Computed values

| formula | space group | system | functional | remark | result |
|---|---|---|---|---|---|
| Mn3HgS3Te | Pmm2 | - | GGA-PBEsol | not the ground state | density of states within about 0.2 eV of the Fermi level 0.445 states/eV per atom; spin polarisation near the Fermi level -35.44 %; largest spin moment on one atom 4.192 μB |
| elpasolite Cs2KScCl6 | - | - | HSE | doubtful: it includes the strain energy of another functional's geometry | energy of formation -2.25 eV per atom |
| BaZn2Si2 | P-3m1 | - | PET-OMat-S (machine-learned potential) | doubtful: the cell is unstable against strain in DFT | elastic constant C11 72.98 GPa; elastic constant C12 26.00 GPa; elastic constant C13 34.41 GPa; elastic constant C33 80.04 GPa; elastic constant C44 -10.48 GPa |
| LiScTe2 | P-3m1 | - | DSH | - | theoretical band gap 1.51 eV |
| MgGa2Se4 | I-4 | - | rev-vdW-DF2 | - | mean electron mass 0.17 electron masses |
| ordered CdS0.75Te0.25 | P3m1 | - | Stillinger-Weber (force field) | - | bulk modulus 56 GPa |
| BaFe2PAs | I4mm | - | r²SCAN | - | lattice constant a 3.845 Å; lattice constant c 12.57 Å; density 6.341 g/cm³; mean distance to the nearest neighbour 2.441 Å; shortest distance from As to its first shell of neighbours 2.301 Å; longest distance from As to its first shell of neighbours 2.301 Å |
| CaAgGeSi2 | I4mm | - | GGA-PBEsol | - | density of states within about 0.2 eV of the Fermi level 0.225 states/eV per atom; Drude plasma energy (mean over directions) 5.533 eV; Drude plasma energy (in the basal plane) 6.538 eV; Drude plasma energy (along c) 2.523 eV; resistivity times mean free path, ρλ (mean over directions) 16.94 10⁻¹⁶ Ω m²; resistivity times mean free path, ρλ (in the basal plane) 12.51 10⁻¹⁶ Ω m² |
| SrAg2SiTe4 | I222 | - | GGA-PBEsol | - | theoretical band gap 0.00 eV |
| CH4 | I-43m | at 2 gigapascals | vdW-DF-C09 | - | lowest optical phonon at the zone centre (negative if imaginary) 382.1 cm⁻¹ |
| Pt2Mo-type VNi2 | - | -0.8% biaxial strain parallel to (010) | GGA-PBEsol | - | theoretical band gap 0.00 eV |
| TaNb2C3 | P-62c | - | HSE | - | density of states within about 0.4 eV of the Fermi level 0.368 states/eV per atom; highest zone-centre vibration of the computed cell 829.4 cm⁻¹ |
| HRhSe2 | Pmn21 | - | HSE06+D3(BJ) | - | energy of formation -0.38 eV per atom |
| Ba3TiZr2O9 | P-3m1 | - | GGA-PBEsol | without LO-TO splitting | top optical phonon 782 cm⁻¹ |
| Mg2OsRuO8 | P2 | - | r2SCAN+rVV10 | - | energy of formation -1.73 eV per atom |
| Cu2CdGeS2Se2 | Fmm2 | - | CAM-B3LYP | - | theoretical band gap 3.87 eV |